Computed values

Q: What does rSCAN give for B1 GaN (under uniaxial strain of +2% in the [001] direction)?
A: The calculated Eg is 0.9 eV.
When unstrained GaN (2H, P63mc) is measured, the band gap is 3.4 eV.

Task: estimate the rSCAN result for LaZn2Al2 in P4/mmm (at the lattice parameters of SrZn2Al2).
Answer: calculated Eg 0.0 eV

Q: What does vdW-DF3-opt1 give for Pt5Ge in C2/m?
A: The calculated Eg is 0.0 eV.

Q: What does HSE06 give for MoCu2Au2 in P-3m1 (at the lattice parameters of MoPd2Au2)?
A: The calculated Eg is 0.0 eV.

Task: estimate the HSE06 result for chalcopyrite CuBSe2.
Answer: calculated Eg 2.4 eV

Q: What does r2SCAN give for NaLiSnO3 in C2?
A: The calculated Eg is 2.8 eV.

Task: estimate the HSE06 result for V3Pd in Cmmm.
Answer: calculated Eg 0.0 eV
In the lab, V3Pd (A15, Pm-3n) shows a band gap of 0 eV (a metal, no gap).

Task: estimate the LDA result for NaCaBN2 in I-4m2.
Answer: calculated Eg 1.9 eV

Task: estimate the HISS result for ordered In0.5Ga0.5S0.25Te0.75 in P3m1 (under biaxial strain of +1.5% in the (0001) plane).
Answer: calculated Eg 1.0 eV

Task: estimate the mBJ result for ZnPbP2 in I-42d (at the lattice parameters of ZnSnP2).
Answer: calculated Eg 0.7 eV

Task: estimate the WC result for BaCuSn in P-6m2 (at the lattice parameters of BaAuSn).
Answer: calculated Eg 0.0 eV

Q: What does rSCAN give for Al2CTe in I-42d?
A: The calculated Eg is 1.1 eV.

Task: estimate the sX-LDA result for KSrI3 in Cmcm (under 8 GPa pressure).
Answer: calculated Eg 3.8 eV

Q: What does HSE06 give for TlGeSbI6 in P312?
A: The calculated Eg is 2.1 eV.

Task: estimate the HSE12s+SOC result for Ag4CaSb2 in R-3m.
Answer: calculated Eg 0.0 eV

Task: estimate the HSE06 result for ZrTiTa10 in C2/m.
Answer: calculated Eg 0.0 eV

Task: estimate the HSE06 result for ordered Ga0.8Al0.2N in I-4m2 (at the lattice parameters of In4AlN5).
Answer: calculated Eg 1.6 eV
Experimentally, Ga0.8Al0.2N (alloy, P63mc) has an optical gap of 3.88 eV (film, n-type, on sapphire, from transmission cut-off near 320 nm, nominal composition, optical transmission).

Q: What does HSE06 give for BaRuCdH6 in Cm?
A: The calculated Eg is 1.8 eV.

Q: What does BEEF-vdW give for Be3Hg2SSe4 in R3m?
A: The calculated Eg is 0.0 eV.

Q: What does AM05 give for AgZn2Al3 in P2/m?
A: The calculated Eg is 0.0 eV.

Q: What does HSE06 give for W3RuN4 in P3m1?
A: The calculated Eg is 0.0 eV.

Q: What does r2SCAN give for Cu3Ga3S3Te2Se in P31m?
A: The calculated Eg is 0.0 eV.

Q: What does r²SCAN+rVV10 give for MgCdZn2O4 in Pmm2?
A: The calculated Eg is 1.2 eV.

Q: What does r2SCAN give for VGa in Cmcm (under biaxial strain of -0.75% in the (001) plane)?
A: The calculated Eg is 0.0 eV.
As measured, unstrained VGa (phase not stated) has a band gap of 0 eV (a metal, no gap).

Task: estimate the PBEsol result for Au2AgCuIn2 in C2.
Answer: calculated Eg 0.0 eV

Q: What does PBEsol give for ordered Sc0.375In0.375Ga0.25N in P2/m (under biaxial strain of -2.4% in the (010) plane)?
A: The calculated Eg is 1.4 eV.

Q: What does r2SCAN give for Sc2ZnIn in P4/mmm (applied [100]–[001] shear of +6.75%)?
A: The calculated Eg is 0.0 eV.

Task: estimate the LDA result for SrCoO6Br in P312 (under uniaxial strain of +0.5% in the [0001] direction).
Answer: calculated Eg 0.8 eV

Task: estimate the HSE06 result for ZrPt in Pmma.
Answer: calculated Eg 0.0 eV
As measured, ZrPt (Cmcm) has a band gap of 0 eV (a metal, no gap).

Task: estimate the mBJ result for SiGe7 in P-4m2 (at 4 GPa).
Answer: calculated Eg 1.0 eV

Q: What does MS2 give for In3Ga2Al2P7 in R3m?
A: The calculated Eg is 1.5 eV.

Task: estimate the SCAN result for Mg2ZnS3 in P-3m1 (at the lattice parameters of Mg2ZnSe3).
Answer: calculated Eg 1.8 eV